Calculated properties

AlGa$_{2}$YAs$_{4}$ in I$\bar{4}$2m, #121 by r2SCAN+SOC -> volume 25.5 Å³ per atom